{"formula": "Ru2BaGe2", "sg": "Fddd", "xc": "BEEF-vdW", "D(E) averaged from about 0.2 eV below to about 0.2 eV above E_F [states/eV per atom]": 0.306}
{"formula": "Ru2MoNb3", "sg": "P4/mmm", "case": "biaxial ε_∥ = +1%, (001) plane", "xc": "LDA", "D(E) averaged from about 0.2 eV below to about 0.2 eV above E_F [states/eV per atom]": 0.815}
{"formula": "MAX-phase GaTi2C", "case": "biaxial ε_∥ = +3%, (11-20) plane", "xc": "r²SCAN", "D(E) averaged from about 0.2 eV below to about 0.2 eV above E_F [states/eV per atom]": 0.330, "elastic strain energy [meV/atom]": 24.30, "avg. in-plane stress (+ = tension) [GPa]": 9.214}
{"formula": "CuPtSr2", "sg": "P63/mmc", "case": "ε_biax = +3% in the (0001) plane, all other strains zero", "xc": "GGA-PBEsol", "D(E) averaged from about 0.2 eV below to about 0.2 eV above E_F [states/eV per atom]": 0.672, "elastic strain energy [meV/atom]": 18.09, "avg. in-plane stress (+ = tension) [GPa]": 2.883}